{"formula": "gaseous cyclo[C(CH3)CH2CH2CHCHCH]", "xc": "PBE0-D3(BJ)", "nearest-neighbor C-H distance [Å]": 1.080, "upper end of the C-H bond length range [Å]": 1.10, "minimum C-C distance [Å]": 1.330, "max. C-C bond length [Å]": 1.52}
{"formula": "gaseous iPr-fmd⁺", "case": "singlet, rearranged, cation of: the neutral radical of the N,N'-diisopropylformamidinato ligand", "xc": "ωB97X-D3(BJ)", "closest C-H distance [Å]": 1.092, "shortest C-C distance [Å]": 1.477, "closest C-N distance [Å]": 1.241}
{"formula": "gaseous HCOOMe⁻", "case": "doublet, in loosely held pieces, anion of: methyl formate", "xc": "ωB97X-D3(BJ)", "remark": "the ion is at best metastable", "closest C-H distance [Å]": 1.084, "closest C-O distance [Å]": 1.248}
{"formula": "gaseous CH3C(CH2)NC(CH3)NC(CH3)CH3", "xc": "PBE0-D3(BJ)", "nearest-neighbor C-H distance [Å]": 1.080, "upper end of the C-H bond length range [Å]": 1.09, "minimum C-C distance [Å]": 1.330, "max. C-C bond length [Å]": 1.50, "nearest-neighbor C-N distance [Å]": 1.270, "upper end of the C-N bond length range [Å]": 1.40}
{"formula": "gaseous tBuCl⁻", "case": "doublet, in loosely held pieces, anion of: tert-butyl chloride", "xc": "ωB97X-D3(BJ)", "closest C-H distance [Å]": 1.104, "shortest C-C distance [Å]": 1.499, "closest C-Cl distance [Å]": 3.703}
{"formula": "gaseous CH3N(CH3)CHCH2", "xc": "PBE0-D3(BJ)", "nearest-neighbor C-H distance [Å]": 1.080, "upper end of the C-H bond length range [Å]": 1.10, "C-C distance [Å]": 1.34, "nearest-neighbor C-N distance [Å]": 1.370, "upper end of the C-N bond length range [Å]": 1.44}
{"formula": "gaseous CH3CH(CH3)NH2", "xc": "PBE0-D3(BJ)", "nearest-neighbor C-H distance [Å]": 1.090, "upper end of the C-H bond length range [Å]": 1.10, "C-C distance [Å]": 1.52, "R(C-N) [Å]": 1.46, "R(N-H) [Å]": 1.01}
{"formula": "gaseous CHF2OCH3⁻", "case": "doublet, in loosely held pieces, anion of: difluoromethyl methyl ether", "xc": "ωB97X-D3(BJ)", "remark": "the ion is at best metastable", "closest C-H distance [Å]": 1.083, "closest C-O distance [Å]": 1.235, "closest C-F distance [Å]": 1.478}
{"formula": "gaseous AcOnBu⁻", "case": "doublet, in loosely held pieces, anion of: butyl acetate", "xc": "ωB97X-D3(BJ)", "remark": "the ion is at best metastable", "closest C-H distance [Å]": 1.095, "shortest C-C distance [Å]": 1.491, "closest C-O distance [Å]": 1.257}
{"formula": "gaseous cyclo[C(C(CH3)2)CHCHC(CH2)CHCH]", "xc": "PBE0-D3(BJ)", "nearest-neighbor C-H distance [Å]": 1.080, "upper end of the C-H bond length range [Å]": 1.10, "minimum C-C distance [Å]": 1.340, "max. C-C bond length [Å]": 1.49}
{"formula": "gaseous CHCCHCO", "xc": "PBE0-D3(BJ)", "nearest-neighbor C-H distance [Å]": 1.060, "upper end of the C-H bond length range [Å]": 1.08, "minimum C-C distance [Å]": 1.200, "max. C-C bond length [Å]": 1.41, "R(C-O) [Å]": 1.15}
{"formula": "gaseous i-C3F7OCH3⁻", "case": "doublet, in loosely held pieces, anion of: heptafluoroisopropyl methyl ether", "xc": "ωB97X-D3(BJ)", "closest C-H distance [Å]": 1.094, "closest C-O distance [Å]": 1.258, "closest C-F distance [Å]": 1.345, "shortest C-C distance [Å]": 1.574}